{"compound": "Ba3TaSn2O9", "space_group": "P4/mmm", "system": "neutral Ta interstitial, 30-atom cell", "method": "r2SCAN+D3(BJ)", "density of states within about 0.4 eV of the Fermi energy [states/eV per atom]": 0.069}
{"compound": "BaLaPd2Sb2", "space_group": "#164", "method": "MACE-MPA-0 (machine-learned potential)", "elastic stiffness c44 [GPa]": 26.19, "polycrystalline Poisson's ratio ν (Hill average)": 0.315, "aggregate compressional wave velocity V_P [km s⁻¹]": 3.544, "polycrystalline transverse sound velocity [km s⁻¹]": 1.843, "θ_D^el [K]": 202.7}
{"compound": "Ru2ZnAl3", "space_group": "#123", "method": "r2SCAN-L", "density of states within about 0.2 eV of the Fermi energy [states/eV per atom]": 0.276}
{"compound": "FeIr3", "space_group": "#221", "system": "Ni at the Fe position, 1 in 8", "method": "TASK", "density of states within about 0.4 eV of the Fermi energy [states/eV per atom]": 0.854, "near-E_F spin polarization [%]": 6.09, "cell spin magnetic moment [μB]": 30.56, "largest local magnetic moment (spin contribution) [μB]": 3.471}
{"compound": "Al5As2Sb3 (11-20) surface", "space_group": "#160", "system": "4.2 Å film", "method": "DFT (r2SCAN)", "γ_surf [J/m^2]": 0.54}
{"compound": "Zn3Ta2O8", "space_group": "#15", "system": "Au at the Zn position (site 2 of 2), 1 in 6", "method": "DFT (r2SCAN)", "substitutional energy [eV]": 5.03}
{"compound": "CeLaO2", "space_group": "#166", "method": "DFT (PBEsol)", "density of states within about 0.4 eV of the Fermi energy [states/eV per atom]": 0.644}
{"compound": "Zn3S2Se", "space_group": "Cmc21", "system": "(110) surface, 11.3 Å film", "method": "HSE12s", "EA [eV]": 3.27}
{"compound": "CaRh2GaGe (100) surface", "space_group": "#107", "system": "10.4 Å film", "method": "DFT (PBEsol)", "density of states within about 0.2 eV of the Fermi energy [states/eV per atom]": 0.563}
{"compound": "K2AuBr4", "space_group": "#123", "system": "Ca at the K position, 1 in 8", "method": "WC", "remark": "doubtful: it includes the strain energy of another functional's geometry", "substitutional energy [eV]": -1.67}
{"compound": "Pt3In8Ga (111) surface", "space_group": "#221", "system": "11.1 Å film", "method": "rev-vdW-DF2", "calculated E_g [eV]": 0.00}
{"compound": "Fe6CoSi", "space_group": "#123", "system": "Sb at the Si position, 1 in 4", "method": "DFT (PBEsol)", "substitutional energy [eV]": 2.03}
{"compound": "SrCo3B2", "space_group": "P6/mmm", "system": "neutral Sr vacancy, 36-atom cell", "method": "PBEsol+DMFT", "maximum dynamically screened moment of a d shell in the paramagnetic state [μB]": 0.195, "largest equal-time local magnetic moment of any d shell [μB]": 1.388}
{"compound": "C11b Cr2Al", "space_group": "I4/mmm", "system": "Ni substituting for Al, 20% Ni", "method": "DFT (r2SCAN)", "lattice parameter a [Å]": 2.917, "unit cell dimension c [Å]": 8.560, "doped-site bond distance d_avg, averaged over the 14 nearest neighbours [Å]": 2.686, "per-atom volume change ΔV/V_0 [%]": -1.704}
{"compound": "Ti3Ge", "space_group": "#223", "system": "Zn at the Ge position, 1 in 8", "method": "DFT (PBEsol)", "substitutional energy [eV]": 1.32}
{"compound": "MgIrRhAl", "space_group": "#216", "method": "DFT (PBEsol)", "heat of formation [eV/atom]": -0.74}